Simulation summary

When Nd2CoPtO6 (P2_1/c, monoclinic) is calculated with r²SCAN+U (remark: 4f moments left out), the largest atomic moment is 2.55 μB, the magnetisation is 0.00 T and the lead of parallel spins over the best other order is -1 meV per magnetic atom.
When Hf5TaFe6 (Cmmm, orthorhombic) is calculated with r2SCAN, the largest atomic moment is 1.20 μB, the magnetisation is 0.00 T, the size of the spin polarisation at Fermi level is 0.00 % and the lead of parallel spins over the best other order is -39 meV per magnetic atom.